First-principles data

| crystal | space group | functional | result | observed |
|---|---|---|---|---|
| KAsH2 | P21/m | hybrid DFT (HSE06) | computed least direct gap 2.74 eV | - |
| RbMg2As2H | P3m1 | DFT (r2SCAN) | computed least direct gap 1.36 eV | - |
| rhombohedral BaTiO3 | - | hybrid DFT (HSE06) | computed least direct gap 4.15 eV | BaTiO3 (tetragonal, P4mm): smallest direct gap = 3.05 eV (single crystal, 298 K, from k^2 extrapolation, optical absorption edge) |
| CaO | P63/mmc | hybrid DFT (HSE06) | computed least direct gap 5.76 eV | CaO (NaCl type, Fm-3m): smallest direct gap = 6.88 eV (single crystal, 2 K, direct gap at X point) |
| ZnGa2P4 | C2 | hybrid DFT (HSE06) | computed least direct gap 1.34 eV | - |
| perovskite KMgF3 | Pm-3m | hybrid DFT (HSE06) | computed least direct gap 10.02 eV | - |
| LiSc2F7 | #127 | hybrid DFT (HSE06) | computed least direct gap 7.93 eV | - |
| NaHg2InO4 | C2/m | hybrid DFT (HSE06) | computed least direct gap 2.92 eV | - |
| Cs3NaTiO4 | #198 | hybrid DFT (HSE06) | computed least direct gap 3.58 eV | - |
| SrMg2F6 | #225 | hybrid DFT (HSE06) | computed least direct gap 9.25 eV; density 3.47 g/cm³ | - |
| zinc-blende CuCl | F-43m | hybrid DFT (HSE06) | computed least direct gap 2.44 eV | band gap = 3.4 eV (sphalerite, 4.2 K, direct) |
| B1 RbCl | - | hybrid DFT (HSE06) | computed least direct gap 6.35 eV | band gap = 8.3 eV |